Simulation summary

| compound | case | method | remark | E<sub>a</sub>(from adsorbed state, 250 °C) in the Arrhenius rate law [eV] | log10 k<sub>fwd</sub> (k<sub>fwd</sub> in s⁻¹, adsorbed reactant) at 250 °C | log10 of the rate constant of the reverse reaction in s⁻¹ at 250 °C | lg of the reactive collision probability at the surface at 250 °C |
|---|---|---|---|---|---|---|---|
| methylated amorphous SiO2 (a model of SiOCH), with 2.8 Si-CH3 and 1.4 OH per nm², carrying the product of O-H* + Ru(cymene)(chd) → O-Ru(cymene)(chd·H)* | reaction Ru(cymene)(chd·H)* + H2 → RuH(cymene)* + chd·H2, 1.45 nm² supercell, gas pressure 10 Pa | transition-state theory on ωB97M-V//r2SCAN+rVV10 | not checked against measurements; a higher saddle may lie on the way; a lower path may exist; one patch of a glass that a learned potential made; the slab may have a lower form | 0.77 | 4.2 | 6.0 | -8.6 |